Calculated properties

With r²SCAN+rVV10, we obtain for an antipolar Pbca Hf₀.₅Zr₀.₅O₂ (211) slab in vacuum (5 cation layers) (orientation given in the axes of a 10.0 × 5.2 × 5.1 Å cell, Hf planes alternating with Zr planes, 4 H₂O per surface, in-plane cell area 90 Å²) (remark: not checked against measurements; sensitive to the arrangement of H) an interlayer relaxation between cation layers 4 and 5 relative to the bulk (numbered from the surface with the higher vacuum level) of 0.2 %.